compound & system & method & remark & result \\
\hline
amorphous indium gallium zinc oxide with an atomic ratio of In:Ga:Zn = 1:3:6 & Ga atom (bonded to 4 O; 3.18 Å from the defect) at interstitial H (charge -1; as a hydroxyl; nearest metals Zn at 2.5 Å, Zn at 2.5 Å, Zn at 2.6 Å, Zn at 2.8 Å and Zn at 3.0 Å) & LAK on r2SCAN geometries & such values missed their lab check; a learned potential made the glass; it may ionize in a larger cell; metals trap two of the electrons, and in HSE06 such forms are almost never as stable as charge +1 & NQCC C_Q for Ga-71 12.6 MHz \\
InGaZnO$_{4}$ (amorphous) & Ga atom (bonded to 5 O at 1.83 to 2.11 Å), defect-free, quenched sample 6 & r2SCAN with semicore states & such values missed their lab check; a learned potential made the glass & NQCC C_Q for Ga-71 -27.3 MHz \\
amorphous indium gallium zinc oxide with an atomic ratio of In:Ga:Zn = 1:3:2 & Ga atom (bonded to 4 O; 3.07 Å from the defect) at an O vacancy holding two H (charge +2; as one H on metal and a hydroxyl; the missing O was bonded to 1 Ga and 3 Zn; nearest metals Ga at 1.7 Å, Zn at 2.1 Å, Zn at 2.2 Å, Zn at 2.7 Å and Ga at 3.0 Å) & LAK on r2SCAN geometries & such values missed their lab check; a learned potential made the glass; includes a lasting rearrangement of the glass; the sign means little, as η is near 1 & NQCC C_Q for Ga-71 10.2 MHz \\
amorphous indium gallium zinc oxide with an atomic ratio of In:Ga:Zn = 2:2:1 & Ga atom (bonded to 4 O at 1.80 to 1.89 Å) (the higher in coupling of 2 such), defect-free, quenched sample 4 & DFT-r2SCAN & such values missed their lab check; a learned potential made the glass & NQCC C_Q for Ga-71 -16.6 MHz; asymmetry parameter of the nuclear quadrupole interaction 0.58 \\
Ga$_{2}$O$_{3}$ (amorphous) & Ga atom (bonded to 4 O; 2.90 Å from the defect) at an O vacancy holding two H (charge +2; as one H on metal and a hydroxyl; the missing O was bonded to 3 Ga; nearest metals Ga at 1.8 Å, Ga at 1.9 Å, Ga at 2.2 Å, Ga at 2.8 Å and Ga at 2.9 Å) & HSE06 on r2SCAN geometries & such values missed their lab check; a learned potential made the glass & NQCC C_Q for Ga-71 27.5 MHz \\
amorphous In-Ga mixed oxide with a molar In-to-Ga ratio of 1:5 & Ga atom (bonded to 4 O at 1.84 to 1.89 Å) (the higher in coupling of 2 such), defect-free, quenched sample 1 & DFT-r2SCAN & such values missed their lab check; a learned potential made the glass & NQCC C_Q for Ga-71 10.0 MHz; asymmetry parameter of the nuclear quadrupole interaction 0.59 \\
amorphous Ga-Zn mixed oxide with a molar Ga-to-Zn ratio of 2:1 & Ga atom (bonded to 4 O; 3.80 Å from the defect) at an O vacancy holding one H (charge -1; as H on metal; the missing O was bonded to 2 Ga and 1 Zn; nearest metals Ga at 1.4 Å, Zn at 1.5 Å, Ga at 2.1 Å, Zn at 3.1 Å and Ga at 3.3 Å) & HSE06 on r2SCAN geometries & such values missed their lab check; a learned potential made the glass; metals trap two of the electrons, and in HSE06 such forms are almost never as stable as charge +1 & NQCC C_Q for Ga-71 -8.8 MHz \\
amorphous indium gallium zinc oxide with an atomic ratio of In:Ga:Zn = 4:2:3 & Ga atom (bonded to 4 O; 2.77 Å from the defect) at an O vacancy holding two H (charge +2; as one H on metal and a hydroxyl; the missing O was bonded to 3 In; nearest metals In at 2.0 Å, In at 2.2 Å, In at 2.2 Å, Ga at 3.0 Å and Zn at 3.1 Å) & LAK on r2SCAN geometries & such values missed their lab check; a learned potential made the glass & NQCC C_Q for Ga-71 12.8 MHz \\
amorphous indium gallium zinc oxide with an atomic ratio of In:Ga:Zn = 3:2:1 & Ga atom (bonded to 4 O; to 5 O without the defect; 2.17 Å from the defect) at an O vacancy (charge 0; the missing O was bonded to 2 In and 2 Ga; nearest metals In at 1.9 Å, Ga at 2.2 Å, In at 2.3 Å, Ga at 2.4 Å and In at 2.9 Å) & DFT-r2SCAN & such values missed their lab check; a learned potential made the glass & NQCC C_Q for Ga-71 -15.0 MHz; asymmetry parameter of the nuclear quadrupole interaction 0.25 \\
amorphous In-Ga-Zn oxide (In:Ga:Zn = 3:1:2) & Ga atom (bonded to 4 O at 1.84 to 1.91 Å), defect-free, quenched sample 2 & HSE06 on r2SCAN geometries & such values missed their lab check; a learned potential made the glass & NQCC C_Q for Ga-71 29.1 MHz \\
amorphous In-Ga mixed oxide with a molar In-to-Ga ratio of 1:1 & Ga atom (bonded to 6 O; to 5 O without the defect; 2.96 Å from the defect) at interstitial H (charge +1; as a hydroxyl; nearest metals In at 2.6 Å, Ga at 2.8 Å, In at 2.8 Å, Ga at 3.0 Å and Ga at 3.0 Å) & LAK on r2SCAN geometries & such values missed their lab check; a learned potential made the glass & NQCC C_Q for Ga-71 -7.1 MHz \\
amorphous In-Ga mixed oxide with a molar In-to-Ga ratio of 3:1 & Ga atom (bonded to 4 O; 3.20 Å from the defect) at interstitial H (charge -1; as a hydroxyl; nearest metals In at 2.6 Å, In at 2.6 Å, In at 3.2 Å, Ga at 3.2 Å and In at 3.3 Å) & LAK on r2SCAN geometries & such values missed their lab check; a learned potential made the glass; it may ionize in a larger cell; metals trap two of the electrons, and in HSE06 such forms are almost never as stable as charge +1 & NQCC C_Q for Ga-71 20.4 MHz \\
amorphous indium gallium zinc oxide with an atomic ratio of In:Ga:Zn = 1:2:1 & Ga atom (bonded to 4 O; 3.52 Å from the defect) at an O vacancy (charge 0; the missing O was bonded to 3 Ga; nearest metals Ga at 1.6 Å, Ga at 1.8 Å, Ga at 2.4 Å, Zn at 2.7 Å and Ga at 3.5 Å) & DFT-r2SCAN & such values missed their lab check; a learned potential made the glass & NQCC C_Q for Ga-71 -16.7 MHz; asymmetry parameter of the nuclear quadrupole interaction 0.81 \\
amorphous indium gallium zinc oxide with an atomic ratio of In:Ga:Zn = 3:1:1 & Ga atom (bonded to 4 O at 1.80 to 1.89 Å), defect-free, quenched sample 4 & LAK on r2SCAN geometries & such values missed their lab check; a learned potential made the glass & NQCC C_Q for Ga-71 -24.2 MHz \\
amorphous In-Ga-Zn oxide (In:Ga:Zn = 5:1:6) & Ga atom (bonded to 5 O at 1.89 to 1.99 Å), defect-free, quenched sample 3 & DFT-r2SCAN & such values missed their lab check; a learned potential made the glass; the sign means little, as η is near 1 & NQCC C_Q for Ga-71 -12.7 MHz; asymmetry parameter of the nuclear quadrupole interaction 0.93 \\
amorphous indium gallium zinc oxide with an atomic ratio of In:Ga:Zn = 2:1:1 & Ga atom (bonded to 4 O; 2.65 Å from the defect) at interstitial H (charge -1; as H on metal; nearest metals In at 1.8 Å, Ga at 2.6 Å, Zn at 2.7 Å, Zn at 2.7 Å and In at 2.7 Å) & HSE06 on r2SCAN geometries & such values missed their lab check; a learned potential made the glass; usually not the lowest form at this charge; includes a lasting rearrangement of the glass; the sign means little, as η is near 1 & NQCC C_Q for Ga-71 -13.0 MHz \\